{"compound": "self-trapped-hole peroxide center with net charge +2 in amorphous In-Zn mixed oxide ([In]:[Zn] = 2:1)", "system": "on atoms within a few Å of an O site at the top of the valence band, originally bonded to Zn at 1.89 Å, In at 2.05 Å, Zn at 2.10 Å, In at 2.19 Å, Fermi level at the conduction band minimum, against the perfect film", "method": "DD-PBE0", "remark": "a learned potential made the glass; not checked against measurements, and a related check on crystals missed; one site in one model; includes a lasting rearrangement of the glass", "formation energy (charge +2) [eV]": 2.99}
{"compound": "an O vacancy holding two H in amorphous In-Ga-Zn oxide (In:Ga:Zn = 1:3:2)", "system": "mean over sites, Fermi level at the conduction band minimum, against ½O2 and ½H2", "method": "HSE06 (relaxed in HSE06)", "remark": "a learned potential made the glass; not checked against measurements", "formation energy (charge +2) [eV]": 3.52, "formation energy (charge 0) [eV]": 4.07}